{"compound": "TaIrCoAl", "space_group": "R3m, #160", "method": "MS1", "maximum site-projected spin moment [μ_B]": 1.651}
{"compound": "Ba5Ca", "space_group": "P4/mmm", "system": "neutral He interstitial, 24-atom cell", "method": "DFT-r2SCAN", "maximum host-atom displacement [angstrom]": 0.121}